Calculated properties

## Y3Rh2PtIn3 [P-62m]
DFT-r2SCAN results
unscreened plasma energy of free electrons: 3.64 eV
least unscreened plasma energy over polarisations: 2.84 eV
lowest plasmon: 11.83 eV
sunlight absorbed by an opaque piece: 41 %
daylight through a 10 nm film: 28 %
width of hyperbolic range: 0.00 eV

## orthorhombic SrAu$_{2}$Ga$_{5}$ [No. 71]
DFT-r2SCAN results
mean Bader basin volume (Sr): 19.2 Å³
mean Bader basin volume (Au): 25.7 Å³
mean Bader basin volume (Ga): 17.8 Å³

## tetragonal Zr$_{2}$IrPt$_{3}$Si$_{4}$ [No. 115]
DFT-r2SCAN results
elastic constant (C11): 307 GPa
elastic constant (C12): 161 GPa
elastic constant (C13): 141 GPa
elastic constant (C33): 346 GPa
elastic constant (C44): 87.5 GPa
elastic constant (C66): 140 GPa

## Ba2F11Mn2Y [P32]
r2SCAN+U results
distance to the next valence band of its spin: 0.00 eV
distance to the valence top of the other spin: 0.30 eV

## triclinic NiInF$_{6}$ [No. 2]
r2SCAN+U results
hole mass (at 6° from [1−11]): 1.2 m_e
hole mass (at 8° from [1−1−1]): 3.9 m_e
hole mass (at 16° from [11−1]): 5.9 m_e

## NbOBr2Cl [C2]
r2SCAN+rVV10 results
mean electron effective mass: 6.30 m_e

## monoclinic Rb$_{2}$Tl$_{2}$SnBr$_{6}$ [No. 12]
r2SCAN+rVV10 results
energy above hull: 59 meV/atom
cohesive energy: 2.96 eV/atom
density: 4.64 g/cm³
formation energy with spin-orbit coupling: -1.226 eV/atom

## orthorhombic CuHgSeCl [No. 55]
DFT-r2SCAN results
formation energy: -0.47 eV/atom